Simulation summary

crystal & space group & case & functional & result \\
\hline
UGe2 & Cmmm & +4.5% biaxial strain in the (100) plane & PBEsol & longest distance from U to its first shell of neighbours 3.500 Å; strain normal to the (100) plane -3.490 % \\
MnFe & Cmmm, #65 & -2.4% biaxial strain parallel to (010) & PET-OMat-S (machine-learned potential) & volume 11 Å³ per atom \\